Task: estimate the r²SCAN shifted to the HSE06 gap result for CsNa$_3$TiO$_4$ (space group P$\bar{1}$).
Answer: refractive index for 589 nm light polarised at an angle of 31° to the b-axis 1.74, n at 589 nm along the indicatrix axis 25° from the crystallographic c axis 1.75 and refractive index n for 589 nm light polarised nearly normal to the b–c plane 1.76

Task: estimate the r²SCAN result for CaSnV$_2$O$_8$ (space group C2/m).
Answer: elastic tensor component C$_{44}$ 50.5 GPa, elastic tensor component C$_{55}$ 39.8 GPa, elastic tensor component C$_{66}$ 32.4 GPa, elastic tensor component C$_{15}$ -21.7 GPa, elastic tensor component C$_{25}$ -8.5 GPa and elastic tensor component C$_{35}$ -4.2 GPa

Q: What does r²SCAN+rVV10 give for laitakarite (Bi4Se3) (space group R-3m) (remark: metallic, and in good metals electrons carry most of the heat)?
A: The B/G is 1.88, the speed of sound (longitudinal) is 2.81 km s⁻¹, the transverse wave speed c$_T$ is 1.56 km s⁻¹, the average sound velocity is 1.74 km s⁻¹, the Θ$_D$ is 166 K and the minimum lattice thermal conductivity is 0.34 W/(m·K).

Q: What does r²SCAN give for MoPt$_3$ (space group I4/mmm)?
A: The net magnetization is 0.12 μB per atom.

Task: estimate the r²SCAN result for antiperovskite Mg$_3$SbN.
Answer: mean Bader basin volume V$_{Bader}$ of Mg 5.7 Å³, mean Bader basin volume V$_{Bader}$ of Sb 44.4 Å³ and mean Bader basin volume V$_{Bader}$ of N 20.4 Å³

Q: What does HSE06 give for BaCu$_2$Ge$_2$O$_7$ (space group Pnma)?
A: The magnitude of the largest Cu magnetic moment within atomic spheres is 0.72 Bohr magnetons.

Task: estimate the r²SCAN result for the 193Ir Mössbauer spectrum of Ir2HfIn (space group I4/mmm).
Answer: Ir IS vs. Ir metal -0.18 mm/s

Q: What does r²SCAN give for Sc$_6$In$_2$B (space group Fm$\bar{3}$m)?
A: The interband ε$_2$ at 0.5 eV is 38, the interband ε$_2$ at 0.75 eV is 19, the interband ε$_2$ at 1 eV is 28, the interband ε$_2$ at 1.25 eV is 28, the interband ε$_2$ at 1.5 eV is 25 and the interband ε$_2$ at 2 eV is 14.

Task: estimate the r²SCAN+U result for MnAgNa₂F₈ (space group No. 65).
Answer: average electron effective mass 12.00 m_e

Q: What does r²SCAN give for Ti$_5$AgGa$_3$ (space group P6$_3$/mcm)?
A: The d ln μ/d ln V of the magnetic moment μ is 4.27 and the incompressibility K is 121 GPa.

Task: estimate the r²SCAN+rVV10 result for Cs2FeTiS4 (space group Fddd).
Answer: absolute value of eQV_zz/h at the sulfur nucleus 4.01 MHz and highest-frequency S NQR line 2.17 MHz

Q: What does r²SCAN give for Y2Al (space group I4/mmm)?
A: The ⟨q$_{Bader}$⟩(Al) is -1.69 e.

Q: What does r²SCAN give for CeNi$_4$Cd (space group F$\bar{4}$3m)?
A: The real relative permittivity (n² − k²) at 633 nm is -3.0 and the imaginary part of the dielectric function at 633 nm is 27.

Q: What does r²SCAN give for BaPd2Ga2 (space group I4/mmm)?
A: The mean Bader basin volume V$_{Bader}$ of Ba is 26.6 Å³, the mean Bader basin volume V$_{Bader}$ of Pd is 22.3 Å³ and the mean Bader basin volume V$_{Bader}$ of Ga is 19.7 Å³.

Q: What does r²SCAN+rVV10 give for CePaSe$_4$ (space group P4/mmm)?
A: The enthalpy of formation is -1.77 eV atom⁻¹.

Q: What does r²SCAN+rVV10 give for MgInF$_3$ (space group C2/m)?
A: The hole effective mass along the b axis is 0.62 m_e, the m* of holes at 3° from the normal to (100) is 3.9 m_e and the effective mass of holes at 3° to the c-axis is 5.8 m_e.